{"formula": "Ti₆Al₂C", "sg": "P3̄m1", "xc": "r2SCAN, for the best-conducting or the mean polarisation", "remark": "above a zero of ε1 at 0.65 eV that is too damped to count", "energy of the lowest-lying plasmon mode for the most conducting or the mean polarization [eV]": 17.66}